{"formula": "freestanding (10-10)-oriented film of wurtzite ZnO (P63mc, 6 cation layers thick)", "case": "2 × 1 lateral supercell, no passivation, Ga_Zn ×1 and N_O ×1 per 34 Å² cell, dopants in the mid-slab layers", "xc": "one-shot HSE06 on r2SCAN+rVV10 orbitals and geometries", "remark": "not checked against measurements", "solution energy (taking up β-Ga2O3 and NH3 and giving off wurtzite ZnO and H2O) [eV per Ga]": 1.330}